- wurtzite GaN [P63mc], interstitial F, net spin 1 μB at charge 0 and 0 μB at charge -1: r²SCAN + one-dimensional multiphonon theory with HSE06 coupling (remark: one charge is never the lowest (negative U); such values missed their lab check badly, and real capture can be far faster) direct non-radiative multiphonon capture cross-section for electrons at room temperature, defect initially in charge state 0 5.2e-18 cm²
- monoclinic IGZO [#10], O-site vacancy, cation-ordered model, O sublattice site surrounded by 3 In + 1 Zn at 2.12 Å on average, spin moment 1 μB at charge +1 and 0 μB at charge 0, higher-energy local minimum at charge 0: HSE06 + one-dimensional multiphonon theory (remark: one charge is never the lowest (negative U); one vibration describes it poorly; near or past the s-wave limit, so it only shows fast capture; such values missed their lab check badly, and real capture can be far faster) direct non-radiative multiphonon capture cross-section for electrons at room temperature, defect initially in charge state +1 1.6e-12 cm², direct non-radiative multiphonon capture cross-section for electrons at 150 K, defect initially in charge state +1 2.4e-12 cm², direct non-radiative multiphonon capture cross-section for electrons at 450 K, defect initially in charge state +1 1.2e-12 cm², C_n (300 K, direct multiphonon capture, defect charge q = +1 before capture) 3.7e-05 cm³/s, E_a of the electron capture cross section around 300 K, defect initially in charge state +1 -0.01 eV
- 4H-silicon carbide [#186], substitutional Pt impurity at the Si site, Si(h) site, total magnetization 3 μ_B (q = -1) and 2 μ_B (q = -2): r²SCAN + one-dimensional multiphonon theory with HSE06 coupling (remark: such values missed their lab check badly, and real capture can be far faster) direct non-radiative multiphonon capture cross-section for electrons at room temperature, defect initially in charge state -1 6e-17 cm²
- β-silicon nitride [#176], N-site vacancy, 3-coordinate N site, mean N–Si bond length 1.74 Å, spin-only moments 1 μB (charge -2) and 0 μB (charge -3): r²SCAN + one-dimensional multiphonon theory with HSE06 coupling (remark: a lower electronic state was found; the repulsion is overstated; such values missed their lab check badly, and real capture can be far faster) direct non-radiative multiphonon capture cross-section for electrons at room temperature, defect initially in charge state -2 6.8e-23 cm²
- monoclinic HfO2 [P21/c], Be on Hf's site, net spin 0 μB at charge 0 and 1 μB at charge -1, in a metastable form at charge -1: HISS + one-dimensional multiphonon theory with HSE06 coupling (remark: it has rearranged away from the named sites; the same atoms are lower as another defect; a lower electronic state was found; one charge is never the lowest (negative U); the carrier changes its orbital on the way; one vibration describes it poorly; from an extrapolated curve; such values missed their lab check badly, and real capture can be far faster) direct non-radiative multiphonon capture cross-section for electrons at room temperature, defect initially in charge state 0 3.3e-17 cm²
- silicon, interstitial C atom adjacent to a substitutional Ga impurity, overall spin moment 0 μB when the defect charge is +1, 1 μB when it is 0, metastable arrangement when it is +1: HISS + one-dimensional multiphonon theory with HSE06 coupling (remark: one charge would lose its carrier to a band; such values missed their lab check badly, and real capture can be far faster) σ_p(T = 300 K) for direct multiphonon capture of a hole at a defect of charge 0 1.8e-17 cm²